Computed values

| Crystal | Symmetry | Case | Theory | Remark | Result |
|---|---|---|---|---|---|
| cubic ordered Sn₀.₈₇₅Ge₀.₁₂₅ | P4̄3m | - | GFN1-xTB (tight binding) | - | arithmetic mean of the Voigt and Reuss shear moduli 16.98 GPa; polycrystalline Young's modulus (Hill) 46.59 GPa; ΔH_mix from the Fd3̄m end members Ge and Sn -123.3 meV per atom; isotropic Poisson ratio (VRH) 0.372; empirically predicted hardness HV 2.564 GPa; polycrystalline P-wave velocity 3.807 km s⁻¹ |
| rhombohedral CdPbSSe | R3m | neutral S vacancy, pure-element reservoirs, 28-atom supercell | SevenNet-0 (machine-learned potential) | - | formation enthalpy 1.22 eV |
| hexagonal intermetallic CaCu₅ | P6/mmm | neutral Cu vacancy (8-fold site), 36-atom cell, Cu-rich growth conditions | r2SCAN meta-GGA | doubtful: it includes the strain energy of another functional's geometry | formation enthalpy 1.21 eV |
| rock-salt lanthanum monoselenide(110) slab | Fm3̄m | 10.6 Å thick film | r2SCAN meta-GGA | - | average nearest-neighbour interatomic distance 2.986 angstrom; film thickness t from the outermost nuclear positions 8.754 angstrom; shortest interatomic distance 2.912 angstrom |
| rhombohedral Mn₂SbPSe₆ | R3 | 2D sheet, thickness 1 layer | r²SCAN+rVV10 | - | magnetization M 0.80 Bohr magnetons per atom |
| BaPtSb | P-6m2 | (11-20) surface, 6.8 Å film | SevenNet-l3i5 (machine-learned potential) | - | E_surf 0.52 J m⁻² |
| rhombohedral ordered Sn₀.₈Ge₀.₂Se₀.₂Te₀.₈(112̄0) slab | R3m | 8.7 Å thick film | DFT (PBEsol) | - | theoretical minimum direct energy gap 0.568 eV |
| Na4Ag4SeSTe2 | I4mm | - | DFT (PBEsol) | - | transverse elastic wave velocity in the polycrystal 1.696 km s⁻¹; Debye temperature from elastic wave velocities 200.2 K |